Calculated properties

DFT-PBEsol predicts that polar o-HfO2 with 12.5% of the cations replaced by Ti (ε_biax = -2%, (001) film, one Hf28Ti4O64 SQS, monodomain, axes: 1 long, 3 along P (P = 0 in fluorite)) (remark: not checked against measurements) has an elastic constant C11 of 448 GPa, an elastic constant C22 of 402 GPa, an elastic constant C33 of 413 GPa, an elastic constant C23 of 150 GPa, an elastic constant C13 of 136 GPa and an elastic constant C12 of 192 GPa.
ωB97X-D3(BJ) gives gaseous Bi(vinyl) (name: vinylbismuth) a Hirshfeld atomic charge of Bi of 0.15 e, a Hirshfeld group charge q(CH=CH₂) of -0.15 e, a Hirshfeld atomic spin population of bismuth of 1.85 and a Hirshfeld spin density on the vinyl ligand of 0.15.
rev-vdW-DF2 predicts that CH2OH(a) → HCHO(a) + H(a) on IrAl(110)-Al/Ir (remark: this method missed its lab check) has a forward barrier E_a,fwd, referenced to the adsorbed reactant of 0.45 eV.
optB88-vdW//rev-vdW-DF2 gives the reaction Al(EtCp)I* → AlI* + (EtCp)* on Al/Co-terminated CoAl(110) (remark: the same calculation in rev-vdW-DF2 missed its lab check) a forward barrier E_a,fwd, referenced to the adsorbed reactant of 0.49 eV.